Calculations on the aqueous cleavage of the Si-F bond of Si(OSiH3)2(OH)-F (a cluster model of fluorinated SiO2) by water (3 further explicit waters, in pure water, associative path) with ωB97M-V/SMD//B3LYP-D4 (remark: this method missed its lab check) yield an electronic energy of the reactant complex relative to the separated reactants of -37.5 kJ/mol, an electronic energy of the first transition state relative to the separated reactants (Si-O forms) of -13.9 kJ/mol, an electronic energy of the first intermediate relative to the separated reactants (adduct) of -25.9 kJ/mol, an electronic energy of the second transition state relative to the separated reactants (3 H transfers) of 5.9 kJ/mol, an electronic energy of the second intermediate relative to the separated reactants (adduct) of -16.6 kJ/mol and an electronic energy of the third transition state relative to the separated reactants (Si-F breaks and 2 H transfers) of 7.2 kJ/mol.
With RPBE + defect scattering theory, we obtain for the Mg_Cu defect in CuAl (space group C2/m) (the 2a Cu site, cell with β = 125°) (remark: not checked against measurements; may not be converged with the cell's size) a residual resistivity in the dilute limit (averaged over directions) of 2.26 μΩ cm per at.%.
With RPBE, we obtain for the F–vacancy complex in Co (space group Fm-3m) (ferromagnetic, F next to 9 Co) a shortest F-Co distance of 2.14 Å and a distance of F from the nearest ideal Co site (a vacated one) of 0.58 Å.
With HSE06 ΔSCF on r²SCAN geometries, we obtain for Al_Si-Li_i in diamond cubic Si (space group Fd-3m) (charge 0, atom: Li with 1 Al at 2.44 Å and 9 Si at 2.48 to 2.78 Å, part of the defect) (remark: such values missed their lab check, which had only other elements; one k-point can split like atoms by about 0.3 eV) a core-level Li 1s binding-energy shift (relative to interstitial Li at charge +1) of -0.52 eV.
With rev-vdW-DF2, we obtain for an ordered monolayer of the phosphonic acid C11H23O3P (R-PO(OH)2 → RPO3H* + ½ H2, R = undec-10-enyl) on pristine (110) facet of Mo (4.77 molecules per nm², 1 per cell) (remark: this kind of calculation missed its lab check) a monolayer thickness (from the uncoated surface's top atom to the molecules', not counting H) of 14.8 Å.
Calculations on a polar Pca2_1 Hf0.5Zr0.5O2(001) slab between the (110) faces of two molybdenum electrodes shorted together (8 cation planes thick, ordered alloy, bcc Mo strained to fit the film, abrupt single-domain model, polarization counted from cubic fluorite, with 1/2 H added for each outermost cation at its top interface, at the top electrode) with LDA on r²SCAN+rVV10 geometries (remark: the same calculation in r2SCAN+rVV10 missed its lab check; includes any change in the interface's bonding) yield a change in the electron barrier on polarization switching (pointing away from the electrode minus toward it) of -0.23 eV.
Calculations on an O atom (bonded to 2 Si at 1.61 to 1.68 Å with an angle of 131°; 3.1 Å from the defect's centre; 1.4 Å into the amorphous SiO2 from the interface) at a Si dangling bond (backed by three Si, a centre of the Pb family) (charge -1; 0.7 Å into the Si from the interface) in a stack of SiO2 on Si(001) under 1.5% biaxial tension with HSE06 ΔSCF (remark: atoms' shifts narrowly missed their lab check; one small model of the interface) yield a core-level O 1s binding-energy shift (relative to the mean line inside the amorphous SiO2 without the defect) of -1.58 eV.
Calculations on the band of the antisymmetric Si-O stretch of O bonded to two Si (the 2nd highest in wavenumber of 3 such; one mode per cell) on amorphous SiO2 with surface trimethylsilyloxy (2.1 nm⁻²) and OH (2.1 nm⁻²) species (1.5 nm² cell) with PBEsol (remark: such values missed their lab check in r2SCAN+rVV10; one small patch, and a learned potential made the glass) yield a harmonic wavenumber of 1052 cm-1.